Calculated properties

[DFT-r2SCAN] Ta5Mo6Fe in Immm, (123) surface: work function = 4.61 eV
[DFT-r2SCAN] FeCo4Ni7 in #2, (001) slab: work function = 4.97 eV
[DFT-r2SCAN] Ti2TaGe2 in #127, (211) slab: work function = 4.23 eV
[DFT-r2SCAN] Ti4N in C2/m, (001) surface: work function = 4.59 eV
[DFT-r2SCAN] Hf2CoIn in #225, (210) slab: work function = 4.07 eV
[DFT-r2SCAN] ReNi in #123, (201) slab: work function = 5.00 eV
[DFT-r2SCAN] CaNi3 in #166, (0001) slab: work function = 2.74 eV
[DFT-r2SCAN] TaFeP in #62, (112) slab, without spin polarization: work function = 4.41 eV
[DFT-r2SCAN] Ti2ReB2 in #127, (301) slab: work function = 4.10 eV
[DFT-r2SCAN] CaZr2Ir2 in #139, (101) slab: work function = 2.83 eV
[DFT-r2SCAN] Zr5CuSb3 in #193, (11-20) slab: work function = 4.01 eV
[DFT-r2SCAN] TaNiPt2 in #139, (001) slab, without spin polarization: work function = 4.62 eV
[DFT-r2SCAN] Fe6Al2B in #225, (111) slab: work function = 4.72 eV
[DFT-r2SCAN] Y3Zr2N4 in #164, (02-27) slab: work function = 2.57 eV
[DFT-r2SCAN] Rh3Ge in I4/mcm, (101) surface: work function = 4.82 eV
[DFT-r2SCAN] Co3Ga2Sb2 in #71, (101) slab: work function = 4.38 eV